First-principles data

We ran r²SCAN on CaAl2SiN4 (space group Pmn21) (remark: signs depend on the cell's orientation) and found that its d31 coefficient for second-harmonic generation is 2.01 pm/V, its d33 coefficient for second-harmonic generation is -0.57 pm/V and its d32 coefficient for second-harmonic generation is 0.44 pm/V.
When K3Sc3SnS8 (space group R-3m) is calculated with r²SCAN, the √⟨u²⟩ per Cartesian component for K at 0 K is 0.062 Å, the √⟨u²⟩ per Cartesian component for Sc at 0 K is 0.048 Å, the √⟨u²⟩ per Cartesian component for Sn at 0 K is 0.039 Å and the √⟨u²⟩ per Cartesian component for S at 0 K is 0.052 Å.
When electrons in Y3ScO6 (space group R-3) is calculated with r2SCAN with spin–orbit coupling, the thermoelectric power at 900 K and a carrier density of 1e+18 cm⁻³ is -706 μV K⁻¹, the thermoelectric power at 900 K and a carrier density of 1e+19 cm⁻³ is -509 μV K⁻¹, the thermoelectric power at 900 K and a carrier density of 1e+20 cm⁻³ is -321 μV K⁻¹ and the thermoelectric power at 900 K and a carrier density of 1e+21 cm⁻³ is -174 μV K⁻¹.
When PdSnS3 (space group C2/m) is calculated with HSE06 with spin–orbit coupling, the Seebeck coefficient at zero doping and T = 900 K is -526 μV K⁻¹.